DFT results

We ran ωB97X-D3(BJ) on the gas-phase abstraction Ni(acac)2 + CH3 → Ni(CH3C(O)CHC(CH2)O)(acac) + CH4 (acac: acetylacetonate) (remark: a ground state's spin is unsure) and found that its q_Ni (Hirshfeld, product 1) is 0.42 e.